Simulation summary

chalcopyrite AgInSe2 (1 1 0), 10.9 Å film
functional: PBE
conduction band minimum below the vacuum level: 4.7 eV

KScHfSnO6 (space group Pm)
functional: GW (G0W0@PBE)
computed energy gap: 4.1 eV

cadmium tin sulfide CdSnS2 (space group R3m), ultrathin sheet, 2 layers
functional: PBE0@PBE
remark: doubtful
conduction band minimum below the vacuum level: 5.1 eV

hafnium zirconium sulfide Hf2Zr3S10 (space group C2/m)
functional: r2SCAN+D3(BJ)
formation energy per atom: -1.9 eV/atom

Bi2Sb2SeTe5 (space group Cm)
functional: PBE+D3(BJ)
cell volume per atom: 32 Å³/atom

Mg2ZnO3 (space group P2/m), Al substituting for Zn, 1 in 8
functional: PET-OMat-S (machine-learned potential)
substitution energy: -1.9 eV

LiPd intermetallic (space group P-6m2)
functional: PBE
DOS near EF (about ±0.4 eV): 0.317 states/eV per atom

LiAuSn intermetallic, thin film exposing the (10-10) face, about 8 Å thick, with Zn for the outermost Sn
functional: PBEsol
work function φ: 3.9 eV

WSnTe2Se2 (space group P-1)
functional: optB88-vdW
remark: doubtful: the cell and its end members may not have kept one structure
WSnTe4–WSnSe4 mixing energy (Imma endmembers as reference): -9.763 meV per atom

β-cristobalite SiO2 (space group I-42d)
functional: HSEsol
computed energy gap: 7.6 eV
experiment: SiO2 (phase not stated): band gap = 9.0 eV (indirect)

monoclinic Ga2S3 (space group Cc), (010) surface, 6.4 Å film
functional: LDA
conduction band minimum below the vacuum level: 4.2 eV

Ti3CN2 (space group P-3m1), phosphorus-on-nitrogen substitution (P(N)), 25% P
functional: PBE
a-axis lattice constant: 3.080 Å
lattice parameter c: 7.806 Å
average of the 6 shortest interatomic distances from the doping site: 2.522 Å
relative change in mean atomic volume: 9.213 %